HSE06 hybrid DFT gives NaCuC$_2$(110) surface (P4/mmm, tetragonal) (thickness t = 15.8 Å) a mean distance to the nearest neighbour of 1.763 Å, a distance between the film's outermost nuclei of 13.52 Å and a shortest distance between two atoms of 1.239 Å.

r2SCAN meta-GGA predicts that Ti$_2$Pt$_3$(010) surface (Cmcm, orthorhombic) (thickness t = 9.5 Å) has a mean distance to the nearest neighbour of 2.605 Å, a distance between the film's outermost nuclei of 7.122 Å and a shortest distance between two atoms of 2.582 Å.

HSE06 hybrid DFT gives Ce$_2$N$_2$Se(10$\bar{1}$1) surface (P$\bar{3}$m1, trigonal) (thickness t = 12.1 Å) a mean distance to the nearest neighbour of 2.332 Å, a distance between the film's outermost nuclei of 10.85 Å and a shortest distance between two atoms of 2.026 Å.

r2SCAN meta-GGA predicts that the (100) surface of ScPdCu (Cmcm) (4.2 Å film) has a mean distance to the nearest neighbour of 2.602 Å, a distance between the film's outermost nuclei of 2.358 Å and a shortest distance between two atoms of 2.556 Å.

HSE06 hybrid DFT gives BeGeN$_2$(100) surface (Pna2$_1$, orthorhombic) (thickness t = 5.1 Å) a mean distance to the nearest neighbour of 1.643 Å, a distance between the film's outermost nuclei of 3.404 Å and a shortest distance between two atoms of 1.568 Å.

GGA-PBEsol gives a (11$\bar{2}$0)-oriented film of AuSnAs (ca. 8 Å thick, in the ordered crystal's own setting, outermost Au sites occupied by Li) a mean distance to the nearest neighbour of 2.631 Å, a height between the outermost atoms of 5.735 Å and a distance from a replaced site to the nearest atom of the rest of the film of 2.563 Å.

r2SCAN meta-GGA predicts that FeCo$_6$Ga$_3$(010) surface (P2$_1$/m, monoclinic) (thickness t = 8.0 Å) has a mean distance to the nearest neighbour of 2.403 Å, a distance between the film's outermost nuclei of 6.464 Å and a shortest distance between two atoms of 2.364 Å.

r2SCAN meta-GGA predicts that the (001) surface of Ti2Mo (I4/mmm) (14.1 Å film) has a mean distance to the nearest neighbour of 2.680 Å, a distance between the film's outermost nuclei of 12.29 Å and a shortest distance between two atoms of 2.651 Å.